| crystal | symmetry | method | remark | result |
|---|---|---|---|---|
| stannite CdCu2GeS4 | - | LDA | - | hole mass (harmonic mean over directions) 0.256 m_e |
| Mg2SnS3O | Cm | GGA-PBEsol | - | hole mass (harmonic mean over directions) 0.464 m_e; shear modulus (Hill average) 14.55 GPa; Young's modulus (Hill average) 39.12 GPa; Poisson's ratio (Hill average) 0.344; longitudinal speed of sound in a polycrystal 4.437 km/s |
| SnTi2Sr3O9 | P-3m1, trigonal | LDA | - | hole mass (harmonic mean over directions) 1.102 m_e |
| Al2GaInSb4 | Cm, monoclinic | r²SCAN | - | hole mass (harmonic mean over directions) 0.127 m_e; highest zone-centre vibration of the computed cell 314.7 cm⁻¹ |
| TlBr2I | C2/m, monoclinic | TASK | - | hole mass (harmonic mean over directions) 1.270 m_e |
| Cs2SeF2Br3Cl | Fmm2 | GGA-PBEsol | doubtful | hole mass (harmonic mean over directions) 1.727 m_e |
| AgHI2 | I4/mcm | r²SCAN | doubtful | hole mass (harmonic mean over directions) 1.244 m_e |
| Ga5BP6 | Pmm2, orthorhombic | HLE17 | - | hole mass (harmonic mean over directions) 0.271 m_e |